We ran SCAN on Hf3ZrO8 (P-4m2, tetragonal) and found that its computed band gap is 4.97 eV.
When α-Zr (P63/mmc) (-1% uniaxial strain along [11-20]) is calculated with GGA-PBE, the density of states within about 0.2 eV of the Fermi level is 1.038 states/eV per atom, the mean Fermi velocity is 3.269 10⁵ m/s, the energy relative to the unstrained cell is 0.807 meV/atom and the uniaxial stress, positive in tension is -1.055 GPa.
We ran PET-MAD-S 1.6 (machine-learned potential) on Cs2PdAuF6 (Fm-3m) and found that its lowest optical phonon at the zone centre (negative if imaginary) is 62.88 cm⁻¹.
We ran LDA on In3Al3N5P (P3m1, trigonal) (+2.4% biaxial strain in the (0001) plane, other dimensions held) and found that its density of states within about 0.4 eV of the Fermi level is 0.095 states/eV per atom.
We ran PET-MAD-S 1.6 (machine-learned potential) on SnCSi (P3m1) and found that its energy of formation is 0.48 eV per atom.
We ran GGA-PBE on HfZr2NbO8 (P-4m2, tetragonal) (+3% biaxial strain in the (110) plane) and found that its computed band gap is 0.00 eV.
When TaAg3 (Pm-3m) (on the lattice of TaIr3) is calculated with LDA, the density of states within about 0.2 eV of the Fermi level is 1.574 states/eV per atom and the mean Fermi velocity is 2.199 10⁵ m/s.
We ran optB88-vdW on TiPdSi2 (P21/m, monoclinic) (at 6 GPa) and found that its density of states within about 0.2 eV of the Fermi level is 0.341 states/eV per atom.
When CoNi2Cu (P2/m, monoclinic) is calculated with r²SCAN, the density of states within about 0.2 eV of the Fermi level is 0.890 states/eV per atom, the mean Fermi velocity is 3.225 10⁵ m/s, the spin polarisation near the Fermi level is -66.71 % and the largest spin moment on one atom is 1.930 μB.
We ran HSE on ZnSnO2 (P4mm, tetragonal) (at 2 GPa) and found that its computed band gap is 1.85 eV.
When SnGe2SiO8 (Immm, orthorhombic) (+1.5% uniaxial strain along [001]) is calculated with GGA-PBEsol, the mean electron mass is 0.25 electron masses.
We ran GGA-PBEsol on CoNiCuAl3 (P3m1, trigonal) and found that its volume is 11.9 Å³ per atom.
When CaF2 (Pmc21) is calculated with GGA-PBE, the longest distance from Ca to its first shell of neighbours is 2.438 Å.
When Cd4Te3Se (P-43m) is calculated with SevenNet-l3i5 (machine-learned potential), the volume is 34.8 Å³ per atom.
We ran TPSS on CuPt-ordered InGaSb2 (R3m) (+2.4% biaxial strain in the (0001) plane) and found that its volume is 33.8 Å³ per atom.
We ran PET-MAD-S 1.6 (machine-learned potential) on LaNbSe4 (I41/a, tetragonal) (-1% biaxial strain in the (001) plane) and found that its energy relative to the unstrained cell is 1.341 meV/atom and its mean in-plane stress, positive in tension is -0.758 GPa.